DFT results

indium gallium zinc oxide in #10, Li–F defect pair (Li_Zn–Fᵢ), Ga and Zn ordered in rows, charge -1, spin 1/2, about C1 symmetry, nucleus: Ga with 4 O at 1.82 to 1.87 Å, 1.82 Å from the atom with the most spin
functional: r2SCAN on HSE06 geometries
remark: the isotropic part lacks core polarization; in a test radical the isotropic part was over 25% off the all-electron value
isotropic hyperfine parameter a(⁶⁹Ga): -84.7 MHz
dipolar hyperfine coupling T(⁶⁹Ga) (A∥ = A_iso + 2T): 1.27 MHz

gallium mononitride, Nb-on-Ga substitution (Nb_Ga), charge 0, spin 1, about C3v symmetry, nucleus: Ga with 4 N at 1.94 to 1.97 Å, 3.09 Å from the atom with the most spin, mean of 3 alike
functional: HSE
remark: the isotropic part lacks core polarization
isotropic hyperfine parameter a(⁶⁹Ga): 57.2 MHz
dipolar hyperfine coupling T(⁶⁹Ga) (A∥ = A_iso + 2T): 1.56 MHz

elemental silicon, Au–Ga defect pair (Au_Si–Ga_Si), charge -1, spin 1/2, about Cs symmetry, nucleus: Ga with 3 Si at 2.39 Å and 1 Au at 2.65 Å, part of the defect, 3.89 Å from the atom with the most spin
functional: DD-PBE0 on HSE06 geometries
remark: the isotropic part lacks core polarization
isotropic hyperfine parameter a(⁶⁹Ga): -20.3 MHz
dipolar hyperfine coupling T(⁶⁹Ga) (A∥ = A_iso + 2T): -2.99 MHz

monoclinic gallium sesquioxide, Ta-on-Ga substitution (Ta_Ga), charge +1, spin 1/2, on the Ga site with 6 O at a mean 2.00 Å, about Cs symmetry, nucleus: Ga with 4 O at 1.82 to 1.90 Å, 3.38 Å from the atom with the most spin
functional: DD-PBE0 on HSE06 geometries
remark: sensitive to the k-mesh; the isotropic part lacks core polarization
isotropic hyperfine parameter a(⁶⁹Ga): 10.4 MHz
dipolar hyperfine coupling T(⁶⁹Ga) (A∥ = A_iso + 2T): 0.59 MHz

ordered Hf₀.₅Zr₀.₅O₂ in #7, Ga–N defect pair (Ga_Hf–N_O), polar orthorhombic phase, Hf and Zr in alternate (001) planes, charge -1, spin 1/2, on the O site with 2 Hf and 1 Zr at a mean 2.11 Å, about C1 symmetry, nucleus: Ga with 1 N at 1.95 Å and 5 O at 2.00 to 2.15 Å, part of the defect, 1.95 Å from the atom with the most spin
functional: HSE
remark: this charge is never the stable one; the isotropic part lacks core polarization
isotropic hyperfine parameter a(⁶⁹Ga): -170 MHz
dipolar hyperfine coupling T(⁶⁹Ga) (A∥ = A_iso + 2T): 2.67 MHz

gallium monophosphide, N–S defect pair (N_P–S_P), charge 0, spin 1/2, about Cs symmetry, nucleus: Ga with 1 N at 2.03 Å and 3 P at 2.39 to 2.42 Å, 3.28 Å from the atom with the most spin, mean of 2 alike
functional: r2SCAN on HSE06 geometries
remark: this charge is never the stable one; rough, as it's sensitive to the k-mesh; the isotropic part lacks core polarization; in a test radical the isotropic part was over 25% off the all-electron value
isotropic hyperfine parameter a(⁶⁹Ga): 117 MHz
dipolar hyperfine coupling T(⁶⁹Ga) (A∥ = A_iso + 2T): 3.79 MHz

monoclinic zirconium(IV) oxide in #14, Cl–Ga defect pair (Cl_O–Ga_Zr), charge -1, spin 1/2, on the O site with 3 Zr at a mean 2.09 Å, about C1 symmetry, nucleus: Ga with 5 O at 1.90 to 2.11 Å and 1 Cl at 2.34 Å, part of the defect, 4.63 Å from the atom with the most spin
functional: r2SCAN on HSE06 geometries
remark: this charge is never the stable one; the isotropic part lacks core polarization; in a test radical the isotropic part was over 25% off the all-electron value
isotropic hyperfine parameter a(⁶⁹Ga): 3.41 MHz
dipolar hyperfine coupling T(⁶⁹Ga) (A∥ = A_iso + 2T): -0.09 MHz

alpha-aluminum(III) oxide in #167, Cl–Ga defect pair (Cl_O–Ga_Al), charge 0, spin 1/2, about C1 symmetry, nucleus: Ga with 3 O at 1.90 to 2.03 Å and 1 Cl at 2.43 Å, part of the defect and with the most spin
functional: DD-PBE0 on HSE06 geometries
remark: this charge is never the stable one; the isotropic part lacks core polarization
isotropic hyperfine parameter a(⁶⁹Ga): 8974 MHz
dipolar hyperfine coupling T(⁶⁹Ga) (A∥ = A_iso + 2T): 6.91 MHz

gallium monoarsenide, Mn-on-Ga substitution (Mn_Ga), charge -1, spin 5/2, about Td symmetry, nucleus: Ga with 4 As at 2.44 to 2.46 Å, 8.03 Å from the atom with the most spin, mean of 12 alike
functional: HSE
remark: the isotropic part lacks core polarization
isotropic hyperfine parameter a(⁶⁹Ga): 1.56 MHz
dipolar hyperfine coupling T(⁶⁹Ga) (A∥ = A_iso + 2T): 0.07 MHz